DFT results

[GGA-PBEsol] Tl2O6BrCl [R3m, rhombohedral]: S-wave velocity of the polycrystalline material = 1.290 km/s, Debye temperature (elastic) = 165.1 K
[r²SCAN] (010) ZrTiTe3 surface [P21/m, monoclinic], 9.5 Å slab: vacuum work function = 4.6 eV